DFT results

compound	symmetry	system	theory	result
SnGeBi2Te5	R3m	+0.8% uniaxial strain along [1-100]	rVV10	lowest zone-center optical phonon frequency (negative if imaginary) 21.69 cm^-1
tetragonal TiSe₂	No. 136	-	HSE06 hybrid DFT	lowest zone-center optical phonon frequency (negative if imaginary) -67.19 cm^-1
trigonal VTi₂SiC₄	No. 156	in the TaTi₂SiC₄ lattice	DFT (PBEsol)	lowest zone-center optical phonon frequency (negative if imaginary) 99.40 cm^-1
MgNbRh2	P4/mmm	-	DFT (PBEsol)	lowest zone-center optical phonon frequency (negative if imaginary) 114.5 cm^-1
LaRu2In2B	P4/mmm	-	HSE06 hybrid DFT	lowest zone-center optical phonon frequency (negative if imaginary) 58.78 cm^-1
trigonal Mg₂Cd₂SSe₃	No. 156	-	HSE06 hybrid DFT	lowest zone-center optical phonon frequency (negative if imaginary) 33.47 cm^-1
hexagonal SrCaNI	No. 186	-	r2SCAN+D4	lowest zone-center optical phonon frequency (negative if imaginary) 50.14 cm^-1; relative permittivity ε_r (electronic contribution, averaged over directions) 5.124; directionally averaged long-wavelength refractive index 2.264; optical birefringence (extraordinary minus ordinary) 0.005
orthorhombic Ta₂V₃	No. 69	-	r2SCAN meta-GGA	lowest zone-center optical phonon frequency (negative if imaginary) 57.22 cm^-1